AgAl<sub>4</sub> (No. 166) by HSE06 => energy of formation -0.02 eV/atom
InAlSe<sub>2</sub> (No. 15) by PBEsol => volume 25.1 Å³/atom
Cs<sub>2</sub>MgPbSe<sub>4</sub> (No. 121) by PBEsol+D3 => elastic Debye temperature 150.1 K
AcCuSeO<sub>6</sub> (No. 149) by PBEsol => lowest optical phonon at the zone centre (negative if imaginary) 103.1 cm⁻¹
Ta<sub>3</sub>Nb<sub>2</sub>W (No. 65) by LDA (remark: doubtful: it includes the strain energy of another functional's geometry) => energy of formation -0.02 eV/atom
Na2YBiTe3Se (Pm) by r2SCAN+D3(BJ)-ATM (remark: doubtful) => mean electron mass 0.23 m_e
SnGe (No. 53), +2% [010] uniaxial strain by HSEsol => lowest optical phonon at the zone centre (negative if imaginary) 38.59 cm⁻¹
HfZrTi<sub>2</sub>N<sub>4</sub> (No. 25) by HSE12+SOC => calculated band gap 0.00 eV
Ba3Sb2S4Te2 (R-3m) by r2SCAN+rVV10 (remark: without LO-TO splitting) => top optical phonon 259 cm-1
YZn<sub>3</sub>Al<sub>2</sub> (No. 191) by r2SCAN+SOC => energy of formation -0.27 eV/atom
Li<sub>2</sub>SOH<sub>2</sub> (No. 31) by HSE06 => lowest optical phonon at the zone centre (negative if imaginary) 114.1 cm⁻¹
MgCdSi<sub>2</sub>SbP<sub>3</sub> (No. 1) by r2SCAN => static permittivity 12.2